Computed values

Task: estimate the r²SCAN+rVV10 result for the reaction As-Se + NH3 → As-NH2 + H-Se of one molecule with one As-Se bond in amorphous As2Se3 (at one 2.41 Å bond picked as typical, with the attacked As bonded to 3 Se, and the leaving Se to 2 As at an angle of 94° to the bond) (remark: this method missed its lab check on reaction energies; a learned potential made the glass).
Answer: reaction free energy ΔG (T = 25 °C, p = 1 bar for each gas) 1.63 eV, reaction free energy ΔG (T = 400 °C, p = 1 bar for each gas) 2.18 eV and reaction free energy ΔG (T = 900 °C, p = 1 bar for each gas) 2.87 eV

Q: What does r²SCAN+rVV10 give for a top Hf atom (originally bonded to 6 F) on HfF4 surface with (-111) orientation (1.78 nm² supercell)?
A: The Bader partial charge on the hafnium atom is 2.89 e and the shortest Hf–surface bond length is 2.07 Å.

Task: estimate the transition-state theory on r²SCAN+rVV10 result for the reaction O-H* + O-Mg(C5H5)* → (O)2Mg* + CpH (later ligand exchange; following O-H* + MgCp2 → O-Mg(C5H5)* + CpH; the grafted Mg is bonded to one O and one OH of the surface) on SiO2(101) (α-cristobalite, 4.9 single silanols/nm²) (cell area 1.63 nm²) (remark: this method missed its lab check on barriers; a lower path may exist; may be largely strain; the products lie above the transition state).
Answer: log10 of the barrier-crossing rate constant (k in s⁻¹) at 100 °C 10.3, log10 of the barrier-crossing rate constant (k in s⁻¹) at 200 °C 10.8, log10 of the barrier-crossing rate constant (k in s⁻¹) at 300 °C 11.1 and log10 of the barrier-crossing rate constant (k in s⁻¹) at 400 °C 11.3

Q: What does HSE06 on r²SCAN geometries give for an O atom (neighbours Ga at 1.85 Å (which has 4 O), In at 2.08 Å (5 O), In at 2.19 Å (6 O); 2.56 Å from the defect) at interstitial H (charge -1; as H on metal; nearest metals Ga at 1.5 Å, Ga at 2.8 Å, Ga at 3.0 Å, Ga at 3.3 Å and In at 3.4 Å) in amorphous oxide of In and Ga in the atomic ratio 1:2 (remark: such values missed their lab check; a learned potential made the glass; usually not the lowest form at this charge)?
A: The C_Q(¹⁷O) is 5.63 MHz and the η (EFG) is 0.62.

Task: estimate the ωB97M-V/SMD//B3LYP-D4 result for the second intermediate in the aqueous cleavage of the Si-Si bond of Si(OH)3-SiH2PH2 (a cluster model of phosphorus-doped silicon) by water (3 further explicit waters, in pure water, associative path; at this point: with the bond broken and a new group on the center).
Answer: q_IAO(central Si) 1.95 e and q_IAO(leaving Si) -0.16 e

Task: estimate the r2SCAN result for substitutional platinum on the nitrogen site (Pt_N) in Nb4N3 (space group I4/mmm, #139) (energetically preferred site among the inequivalent ones) (remark: not checked against measurements).
Answer: solution energy of Pt relative to bulk Pt and N2 6.60 eV

Task: estimate the ωB97M-V//ωB97X-D3(BJ) result for the gas-phase ion-pair formation e⁻ + Y(iPr-fmd)3 → Y(iPr-fmd)2⁺ + iPr-fmd⁻ + e⁻ (iPr-fmd: N,N'-diisopropylformamidinato) (remark: not checked against measurements).
Answer: thermochemical threshold at 0 K 7.37 eV

Q: What does r2SCAN give for Ag diffusion along the coincidence interface of Cu(111) with O-terminated α-quartz SiO2(0001) (near-coincidence 4:1 cell, rotated through 0°, SiO2 layer under 2.8% and 2.8% in-plane strain) (remark: this method missed its lab check; an idealized interface)?
A: The energy penalty for substitutional occupancy by Ag relative to its most stable state there is 0.05 eV, the excess energy of the Ag_Cu–V_Cu defect complex over the most favorable Ag state there is 0.00 eV and the ΔE_int for Ag (interstitial or interstitialcy, relative to the most stable Ag state there) is 0.44 eV.